Calculated properties

Formula, Space group, System, Theory, Remark, Result
cubic InCu4Pd, F-43m, "Sn_{In} center, 1 in 4", r2SCAN, -, DOS within ~0.4 eV of EF 0.349 states/eV per atom
monoclinic ordered Ba0.5Sr0.5Si2, P2/m, -, PET-MAD-S 1.6 (machine-learned potential), -, atomic volume 25 Å^3/atom
cubic PbSO, P213, -, OFR2, -, computed band gap 0.0 eV
ScNbPt2Sn2, Pmn21, -, HSE06, -, electron effective mass 0.70 m_e
monoclinic ordered GaTe0.5S0.5, C2/m, "sheet, 1 layer", rVV10, -, E_form -0.4 eV per atom
monoclinic W5Ti3, C2/m, -, LDA, -, DOS within ~0.4 eV of EF 0.984 states/eV per atom
In5As3Sb2, C2/m, "(001) surface, 13.1 Å film", PBEsol, -, vacuum work function 4.4 eV
AlGeTe3, -, "neutral V_{Ge} center in a sheet, 40-atom cell", r2SCAN, -, vertical distance between the top and bottom atoms 3.641 Å; mean outward relaxation of the nearest neighbours around the defect -0.466 Å; largest displacement of a host atom 1.163 Å
monoclinic Ni2Co3O8, C2/m, "(100) surface, 8.9 Å film", MACE-MPA-0 (machine-learned potential), -, γ_surf 1.0 J m⁻²
tetragonal CoTa4P, P4/mcc, "neutral H_{i} center, 24-atom cell", LDA, -, DOS within ~0.4 eV of EF 0.707 states/eV per atom
orthorhombic VZnO3, Cmcm, "N_{O} center (4-fold site), 1 in 18", HSE06, doubtful: it includes the strain energy of another functional's geometry, substitutional energy 4.2 eV
orthorhombic AgPSe, Pnma, "(100) surface, 6.1 Å film", LDA, -, DOS within ~0.2 eV of EF 0.141 states/eV per atom